Simulation summary

Zn3Hg3Se5Te (P3m1) by SG4 (remark: without LO-TO splitting) → ω_max(Γ) 223 cm⁻¹